AM05 predicts that Hg substituting for Au in Pd2NiAu (P4/mmm) (1 in 8) (remark: doubtful: it includes the strain energy of another functional's geometry) has a substitution energy E_sub of -0.79 eV.

HSE06 gives neutral In on the Al site (site 2 of 2) in Al3In5N8 (No. 6) (32-atom cell) an average displacement of first-nearest-neighbor atoms away from the defect site of 0.199 Å and a maximum host-atom displacement Δr_max of 0.207 Å.

PBEsol gives a neutral He interstitial in Y8PTe4Se3 (R-3m) (32-atom cell) an electronic DOS in a window of about ±0.4 eV centered on the Fermi energy of 0.410 states/eV per atom.

r2SCAN predicts that AlCNb3 (No. 63) has a cell volume per atom of 15.0 A^3/atom.

DD-r2SCANH predicts that P substituting for S in RbSO4F (P-1) (16.7% P) (remark: doubtful) has a theoretical largest Eg near the Fermi energy of 5.256 eV.

r2SCAN gives Ga2Al3P3Sb2 (Imm2) (remark: doubtful) an average electron effective mass of 0.38 m_e.

PBEsol gives a neutral In vacancy defect in In2NbS6Ta2 (No. 5) (33-atom cell) an average displacement of first-nearest-neighbor atoms away from the defect site of -0.072 Å and a maximum host-atom displacement Δr_max of 0.220 Å.

HSE06 gives a (100)-oriented surface of NiPt8 (No. 139) (4.1 Å film) a theoretical bandgap energy of 0.00 eV.

PBEsol predicts that BiN4SbZn2 (No. 31) has a cell volume per atom of 14.4 A^3/atom.

PBEsol predicts that a Be-for-Al substitution in NiAs-type AlAs (1 in 18) has a substitution energy E_sub of 1.10 eV.

HSE06 gives As4In2Sr3 (No. 12) a theoretical largest Eg near the Fermi energy of 0.782 eV and a theoretical energy gap between occupied and unoccupied states of 0.782 eV.

HSE06 predicts that a (110)-oriented surface of AuMg2Rh (No. 123) (9.1 Å film) (remark: doubtful: it includes the strain energy of another functional's geometry) has a surface energy γ of 1.25 J/m2.

HSE06+D3(BJ) gives a neutral F vacancy defect (site 1 of 2) in F2NbS2 (No. 2) (30-atom cell) a theoretical energy gap between occupied and unoccupied states of 1.541 eV, a M_tot per cell of 1 μB and a largest atomic spin magnetic moment of 0.608 μB.

HSE06 gives Br4HgTl2 (No. 12) a lattice constant a of 15.06 Å, a b-axis length of 4.642 Å, a c of 8.505 Å, a calculated density of 5.892 g cm⁻³, a mean NN distance of 2.880 Å and an angle β between the conventional lattice vectors a and c of 118.3 deg.

DD-PBE0 predicts that a Mo-for-Lu substitution in M'-LuO4Ta (No. 13) (1 in 4) has a theoretical energy gap between occupied and unoccupied states of 3.421 eV, a M_tot per cell of 3 μB and a largest atomic spin magnetic moment of 2.501 μB.

HSE06 predicts that Nb3Co2Cu (P4/mmm) has a theoretical bandgap energy of 0.00 eV.